DFT results

With SevenNet-l3i5 (machine-learned potential), we obtain for HfRhGa [Pnma] a lowest ω_opt(Γ) (< 0 if imaginary) of 44.09 cm⁻¹.

With PET-OMat-S (machine-learned potential), we obtain for Ti2Ni7 [Fmmm] a lowest ω_opt(Γ) (< 0 if imaginary) of -62.57 cm⁻¹.

Calculations on FePtCo14 [Amm2] with EAM (force field) yield a lowest ω_opt(Γ) (< 0 if imaginary) of 74.37 cm⁻¹.

Calculations on CuPt-ordered Ga2PAs (under an applied pressure of 1.5 GPa) with DFT (PBEsol) yield a lowest ω_opt(Γ) (< 0 if imaginary) of 65.46 cm⁻¹.

Calculations on ZnAu5P [P4/mmm] with PET-OMat-S (machine-learned potential) yield a lowest ω_opt(Γ) (< 0 if imaginary) of 36.03 cm⁻¹.

Calculations on Sc2MnRuCo4C2 [I4/mmm] with PET-OMat-S (machine-learned potential) yield a lowest ω_opt(Γ) (< 0 if imaginary) of 116.6 cm⁻¹.

Calculations on Mg4GeTeSe4 [I4/m] with PET-OMat-S (machine-learned potential) yield a lowest ω_opt(Γ) (< 0 if imaginary) of 46.97 cm⁻¹.

Calculations on V2MoGe [Ama2] with SevenNet-0 (machine-learned potential) yield a lowest ω_opt(Γ) (< 0 if imaginary) of 114.0 cm⁻¹.

Calculations on HfRh6Ga [P4/mmm] with PET-OMat-S (machine-learned potential) yield a lowest ω_opt(Γ) (< 0 if imaginary) of 100.9 cm⁻¹.

Calculations on MoWO6 [P4mm] with vdW-DF yield a lowest ω_opt(Γ) (< 0 if imaginary) of -154.9 cm⁻¹.

With MACE-MPA-0 (machine-learned potential), we obtain for Hf3Zr2N4 [C2/m] a lowest ω_opt(Γ) (< 0 if imaginary) of 97.11 cm⁻¹.

With SevenNet-0 (machine-learned potential), we obtain for Mg2Hg3Zn2S7 [R3m] a lowest ω_opt(Γ) (< 0 if imaginary) of 19.40 cm⁻¹.

With SevenNet-l3i5 (machine-learned potential), we obtain for VCr2MgB4 [Pmmm] a lowest ω_opt(Γ) (< 0 if imaginary) of 161.9 cm⁻¹.

Calculations on InAlPSb [P2221] with DFT (PBEsol) yield a lowest ω_opt(Γ) (< 0 if imaginary) of 44.28 cm⁻¹.

Calculations on In8P3Sb5 [C222] with SevenNet-l3i5 (machine-learned potential) yield a lowest ω_opt(Γ) (< 0 if imaginary) of -33.36 cm⁻¹.

With PET-OMat-S (machine-learned potential), we obtain for YCuSi [P4/nmm] a lowest ω_opt(Γ) (< 0 if imaginary) of 113.2 cm⁻¹.

Calculations on Rb2LiMnH6 [P-3m1] with DFT (PBEsol) yield a lowest ω_opt(Γ) (< 0 if imaginary) of 58.96 cm⁻¹.

With PET-OMat-S (machine-learned potential), we obtain for Ca4NiAu3 [Pmm2] a lowest ω_opt(Γ) (< 0 if imaginary) of 40.28 cm⁻¹.

With MACE-MPA-0+D3(BJ) (machine-learned potential), we obtain for Cs3ClBr2 [P-3m1] a lowest ω_opt(Γ) (< 0 if imaginary) of 39.33 cm⁻¹.

With r2SCAN+D3(BJ), we obtain for C10H12Br2CuN4O2 [P-1] (under an applied pressure of 1 GPa) a lowest ω_opt(Γ) (< 0 if imaginary) of 41.11 cm⁻¹.

With MACE-MPA-0+D3(BJ) (machine-learned potential), we obtain for Sn3As4 [P-43m] (at 3 GPa) a lowest ω_opt(Γ) (< 0 if imaginary) of 47.17 cm⁻¹.

Calculations on NaNCO [R3m] (under an applied pressure of 8 GPa) with DFT (PBEsol) yield a lowest ω_opt(Γ) (< 0 if imaginary) of 166.4 cm⁻¹, a mean high-frequency relative permittivity of 2.387, a zero-frequency electronic refractive index (directional average) of 1.545 and a Δn (ne − no) of 0.272. In experiments on NaNCO (F5_1 type, R3m) at ambient pressure, the refractive index is 1.389 (at 589 nm, in the basal plane).

Calculations on Pt6InAl [P4/mmm] with r2SCAN meta-GGA yield a lowest ω_opt(Γ) (< 0 if imaginary) of 70.23 cm⁻¹.

Calculations on MgPbSe2 [P4/mmm] with SevenNet-0 (machine-learned potential) yield a lowest ω_opt(Γ) (< 0 if imaginary) of 38.09 cm⁻¹.